PBE0-D3(BJ)//ωB97X-D3(BJ) gives the gas-phase reaction CH3CH2SH + cyclo[OSiH2OSiH2OSiH2OSiH2] → CH3CH2SSiH2OSiH2OSiH2OSiH2OH (second reactant: a molecular model of a siloxane ring of four Si; surface modeled: silica) (remark: not checked against measurements) a H(TS) − H(separated reactants) at 298 K on the singlet (S = 0) surface of 109.3 kJ mol⁻¹. ωB97M-V//PBE0-D3(BJ) gives the gas-phase reaction Al(CH3CH(CH2)CH3)I2 → AlHI2 + CH3C(CH2)CH3 (remark: this method missed its lab check on main-group barriers; the saddle lies below the separated products) an activation enthalpy ΔH‡ at 298 K, one step of 109.3 kJ mol⁻¹. CCSD(T)//PBE0-D3(BJ) predicts that the gas-phase reaction SnH3(OiPr) → SnH2 + iPrOH (remark: not checked against measurements) has a ΔH‡_298K for a single step of 190.0 kJ mol⁻¹. CCSD(T)//PBE0-D3(BJ) predicts that the gas-phase reaction Sn(tBu)(NMe2)3 + NH3 → Sn(tBu)(NH2)(NMe2)2 + HNMe2 (remark: not checked against measurements; the barrier from the reactants' complex may be much higher) has an apparent enthalpy barrier of the single step at 298 K, relative to infinitely separated reactants of 44.5 kJ mol⁻¹. CCSD(T)//ωB97X-D3(BJ) predicts that the exchange reaction Ga(CH₃)₃(g) + Si₂H₆(g) → GaH(CH₃)₂(g) + CH₃SiH₂SiH₃(g) (remark: not checked against measurements; its basis overbinds saddles with such heavy atoms, so the barrier is probably too low) has a H(TS) − H(separated reactants) at 298 K on the singlet (S = 0) surface of 109.5 kJ mol⁻¹. r²SCAN-D4//PBE0-D3(BJ) predicts that the gas-phase reaction SeMe2 + H2O → SeMe(OH) + CH4 (remark: not checked against measurements; the barrier from the reactants' complex may be much higher) has an apparent enthalpy barrier of the single step at 298 K, relative to infinitely separated reactants of 315.8 kJ mol⁻¹. r²SCAN-D4//PBE0-D3(BJ) predicts that the gas-phase reaction Mg(OiPr)2 → Mg(OH)(OiPr) + propene (remark: not checked against measurements) has a ΔH‡_298K for a single step of 248.9 kJ mol⁻¹. PW6B95-D3(BJ)//ωB97X-D3(BJ) gives the exchange reaction MoO₂Cl₂(g) + AlH(CH₃)₂(g) → MoH(O)₂Cl(g) + Al(CH₃)₂Cl(g) (remark: not checked against measurements; the saddle lies below the separated products) a H(TS) − H(separated reactants) at 298 K on the singlet (S = 0) surface of -86.4 kJ mol⁻¹. ωB97M-V//PBE0-D3(BJ) predicts that the gas-phase reaction La(OtBu)3 + NH3 → La(NH2)(OtBu)2 + tBuOH (remark: not checked against measurements; the saddle lies below the separated products; the reactants first form a complex; the barrier from the reactants' complex may be much higher) has an apparent enthalpy barrier of the single step at 298 K, relative to infinitely separated reactants of -8.0 kJ mol⁻¹, a GTS − ΣG(separated reactants) at 298 K and 1 bar, one step of 36 kJ mol⁻¹, a GTS − ΣG(separated reactants) at 500 K and 1 bar, one step of 67 kJ mol⁻¹ and a GTS − ΣG(separated reactants) at 700 K and 1 bar, one step of 98 kJ mol⁻¹. r²SCAN-D4//ωB97X-D3(BJ) predicts that the gas-phase protolysis MoCl4 + (CH3)2NNH2 → Mo(CH3N(CH3)NH)Cl3 + HCl (remark: the same calculation in ωB97M-V missed its lab check on activation energies; the saddle lies below the separated products) has a transition-state enthalpy relative to the separated reactants at 298 K for the triplet pathway of -29.6 kJ mol⁻¹. r²SCAN-D4//PBE0-D3(BJ) predicts that the gas-phase reaction Sb(NMe2)3 + NH3 → Sb(NH2)(NMe2)2 + HNMe2 (remark: not checked against measurements; the barrier from the reactants' complex may be much higher) has an apparent enthalpy barrier of the single step at 298 K, relative to infinitely separated reactants of 57.5 kJ mol⁻¹. ωB97M-V//ωB97X-D3(BJ) gives the formation of RhHClI(CO) from RhCl(CO) and HI by gas-phase oxidative addition (remark: this method missed its lab check on activation energies) a H(TS) − H(separated reactants) at 298 K on the singlet (S = 0) surface of -31.8 kJ mol⁻¹.